Simulation summary

We ran r2SCAN+rVV10 on Tb2MnO4(PO4) [I-4m2] (remark: 4f moments left out; the magnetic order is undecided) and found that its largest atomic moment is 1.43 μB, its magnetisation is 0.15 T and its lead of parallel spins over the best other order is -1 meV per magnetic atom.
We ran isotropic Eliashberg theory in r2SCAN on Ga7 Zn1 [Pm, no. 6] (spin-orbit: if heavy) and found that its superconducting temperature by isotropic Eliashberg theory is 0.2 K.